Calculated properties

With r2SCAN+rVV10, we obtain for a Si atom (in C4H12NSi; bonded to N and 2 C, and to O of the surface) of reacted SiMe3(NMe2) (split into C4H12NSi (on Al and O) and CH3 (on Al)) on Al2O3 (amorphous, bare surface) (surface coverage 0.90 nm⁻²) (remark: one small patch, and a learned potential made the glass; other products may be lower) a bond length Si-N of 1.79 Å, a bond length Si-C of 1.85 Å, a bond length Si-O (to the surface) of 1.65 Å and a height above the adsorbate-free surface's top heavy atom of 1.5 Å.
With r2SCAN+rVV10, we obtain for a Si atom (in a molecule with no bond to the surface; bonded to N and 3 C) of intact adsorbed SiMe3(NMe2) on a-Si3N4 surface at coverages of 4.3 nm⁻² for NH2 and 4.3 nm⁻² for NH (surface coverage 0.86 nm⁻²) (remark: one small patch, and a learned potential made the glass; the surface is metastable, as it has a lower form) a bond length Si-N of 1.75 Å, a shortest bond length Si-C of 1.86 Å, a longest bond length Si-C of 1.87 Å and a height above the adsorbate-free surface's top heavy atom of 2.2 Å.